DFT results

[r2SCAN] AlSb (space group F-43m), Ge on Al's site, charge -1, Ge relaxed off the site, like an interstitial beside a vacancy: distance from Ge to Sb (the 3 nearest Sb among the neighbors of Ge and of its starting site) = 2.70 Å, stretching force constant between Ge and Sb (the 3 nearest Sb among the neighbors of Ge and of its starting site) = 5.0 eV/Å², distance from Ge to Al (the 3 nearest Al among the neighbors of Ge and of its starting site) = 3.15 Å, stretching force constant between Ge and Al (the 3 nearest Al among the neighbors of Ge and of its starting site) = 0.5 eV/Å², distance from Ge to Sb (the 4th nearest Sb among the neighbors of Ge and of its starting site) = 4.11 Å, stretching force constant between Ge and Sb (the 4th nearest Sb among the neighbors of Ge and of its starting site) = 0.2 eV/Å²